First-principles data

| formula | space group | system | theory | remark | result |
|---|---|---|---|---|---|
| InP | - | indium–phosphorus divacancy (Vac_In–Vac_P), charge state -2 | r²SCAN | such values missed their lab check, which had only other elements; one k-point can split like atoms by about 0.3 eV | mean initial-state In 3d binding energy shift of 2 atoms at 2.8 Å from the defect centre, relative to the pristine crystal 0.06 eV; mean initial-state P 2p binding energy shift of 3 atoms at 2.9 Å from the defect centre, relative to the pristine crystal -1.03 eV; initial-state chemical shift of the indium 3d binding energy for one atom 3.4 Å from the centre of the defect, referenced to the perfect lattice 0.33 eV; mean initial-state P 2p binding energy shift of 2 atoms at 4.1 Å from the defect centre, relative to the pristine crystal -0.34 eV; mean initial-state In 3d binding energy shift of 3 atoms at 4.2 Å from the defect centre, relative to the pristine crystal -0.66 eV; initial-state In 3d ΔBE referenced to the defect-free host (1 atom, distance to defect center 4.3 Å, algebraic minimum over 2 nonequivalent sites at that distance) -0.69 eV |
| bixbyite In₂O₃ | - | defect pair of a Ge atom occupying an In lattice site and a Si atom occupying an In lattice site (Ge_In–Si_In), q = +2, 6-fold coordinated In site, host In–O bond lengths 2.13–2.23 Å | r²SCAN | such values missed their lab check, which had only other elements | initial-state chemical shift of the indium 3d binding energy for one atom 2.9 Å from the centre of the defect, referenced to the perfect lattice 1.03 eV; initial-state chemical shift of the indium 3d binding energy for one atom 3.9 Å from the centre of the defect, referenced to the perfect lattice 0.69 eV; mean initial-state In 3d binding energy shift of 2 atoms at 4.2 Å from the defect centre, relative to the pristine crystal 0.92 eV; initial-state chemical shift of the indium 3d binding energy for one atom 4.5 Å from the centre of the defect, referenced to the perfect lattice 0.54 eV; initial-state chemical shift of the indium 3d binding energy for one atom 5.2 Å from the centre of the defect, referenced to the perfect lattice 0.30 eV |
| CuAu-I ordered InGaAs2 | P-4m2 | In on As's site, In and Ga in alternate (001) planes (the real alloy is mostly random), charge 0 | r²SCAN | such values missed their lab check, which had only other elements; one k-point can split like atoms by about 0.3 eV | initial-state chemical shift of the indium 3d binding energy for one atom 0.0 Å from the centre of the defect, referenced to the perfect lattice -0.52 eV; mean initial-state Ga 2p binding energy shift of 2 atoms at 2.5 Å from the defect centre, relative to the pristine crystal -0.61 eV; mean initial-state In 3d binding energy shift of 2 atoms at 2.9 Å from the defect centre, relative to the pristine crystal 0.18 eV; mean initial-state In 3d binding energy shift of 2 atoms at 4.5 Å from the defect centre, relative to the pristine crystal -0.01 eV |
| monoclinic InGaZnO₄ | P2/m | In antisite on the Zn site (In_Zn), net charge +1, row-wise ordering of Ga and Zn atoms | r²SCAN | such values missed their lab check, which had only other elements | initial-state chemical shift of the indium 3d binding energy for one atom 0.0 Å from the centre of the defect, referenced to the perfect lattice 0.69 eV; mean initial-state Ga 2p binding energy shift of 2 atoms at 3.2 Å from the defect centre, relative to the pristine crystal 0.52 eV; initial-state chemical shift of the zinc 2p binding energy for one atom 3.3 Å from the centre of the defect, referenced to the perfect lattice 0.54 eV; mean initial-state Ga 2p binding energy shift of 4 atoms at 3.4 Å from the defect centre, relative to the pristine crystal 0.37 eV; mean initial-state Zn 2p binding energy shift of 2 atoms at 3.4 Å from the defect centre, relative to the pristine crystal 0.37 eV; initial-state chemical shift of the indium 3d binding energy for one atom 3.6 Å from the centre of the defect, referenced to the perfect lattice 0.33 eV |